Calculated properties

Q: What does LDA give for WRuSi2 in P-6m2, No. 187?
A: The formation energy is -0.3 eV per atom.

Q: What does r2SCAN give for BeZnGe2N4 in I-4, No. 82?
A: The formation energy is -0.5 eV per atom.

Q: What does MACE-MPA-0 (machine-learned potential) give for ZnLaPt in P4/nmm, No. 129?
A: The formation energy is -0.9 eV per atom.

Task: estimate the PBEsol result for MgLu2SiO6 in R-3, No. 148.
Answer: formation energy -3.2 eV per atom

Q: What does HSE06 give for HgCd3Te4 in Pmm2, No. 25?
A: The formation energy is -0.5 eV per atom.

Q: What does rev-vdW-DF2 give for LuNbN2 in P63/mmc (remark: doubtful: it includes the strain energy of another functional's geometry)?
A: The formation energy is -1.8 eV per atom.

Task: estimate the SevenNet-l3i5 (machine-learned potential) result for CNGS (Ca3Ga3Si2NbO14).
Answer: formation energy -2.6 eV per atom

Q: What does PBEsol give for TiWRu4Al2 in P4/mmm, No. 123?
A: The formation energy is -0.6 eV per atom.

Q: What does LDA give for ZrAgSn in F-43m, No. 216 (remark: doubtful: it includes the strain energy of another functional's geometry)?
A: The formation energy is -0.1 eV per atom.

Q: What does HSE06 give for ZrPt2 in I4/mmm (remark: doubtful: it includes the strain energy of another functional's geometry)?
A: The formation energy is -1.2 eV per atom.

Task: estimate the HSE06 result for TiRu2Sb in P4/mmm, No. 123 (remark: doubtful: it includes the strain energy of another functional's geometry).
Answer: formation energy -0.6 eV per atom

Q: What does LDA give for TaVCSe2 in P3m1?
A: The formation energy is -0.8 eV per atom.

Task: estimate the PBEsol result for Cs6B2S5O in Pm, No. 6.
Answer: formation energy -1.2 eV per atom

Task: estimate the HSE06 result for Y2Pt2Cu in Immm.
Answer: formation energy -1.1 eV per atom

Task: estimate the PBEsol result for TaRhPdAg in Pmmm.
Answer: formation energy -0.1 eV per atom

Q: What does MACE-MPA-0+D3(BJ) (machine-learned potential) give for Cs3Tl2InO6 in C2/m?
A: The formation energy is -1.3 eV per atom.